With hybrid DFT (HSE06), we obtain for the Cl_C-Fᵢ complex in 4H-silicon carbide (at a cubic (k) C lattice site, total spin moment 0 μB in the +2 charge state and 1 μB in the +1 charge state) (remark: such values missed their lab check) a relaxation energy (charge +2, from the geometry of charge +1) of 0.64 eV, a Huang Rhys factor (charge +2, from the geometry of charge +1) of 13, an effective phonon energy (charge +2, along the +2/+1 configuration coordinate) of 47 meV, a relaxation energy (charge +1, from the geometry of charge +2) of 0.34 eV, a Huang Rhys factor (charge +1, from the geometry of charge +2) of 7.2 and an effective phonon energy (charge +1, along the +2/+1 configuration coordinate) of 38 meV.